Computed values

| Formula | System | Theory | Remark | Nuclear quadrupole coupling constant C_Q of ¹⁷O [MHz] |
|---|---|---|---|---|
| gallium zinc oxide (amorphous, 2 Ga per 1 Zn) | O atom (bonded to 2 Ga and 2 Zn; 3.64 Å from the defect) at interstitial H (charge -1; as H on metal; nearest metals Ga at 1.6 Å, Zn at 2.1 Å, Zn at 2.8 Å, Ga at 2.9 Å and Zn at 3.5 Å) | LAK on r²SCAN geometries | such values missed their lab check; a learned potential made the glass; usually not the lowest form at this charge; includes a lasting rearrangement of the glass | 2.97 |
| a-In–Ga–Zn–O with cation ratio In:Ga:Zn = 2:3:1 | O atom (bonded to 2 In and 1 Ga at 2.09 Å), defect-free quenched configuration #4 | r²SCAN with semicore states | such values missed their lab check; a learned potential made the glass | 4.26 |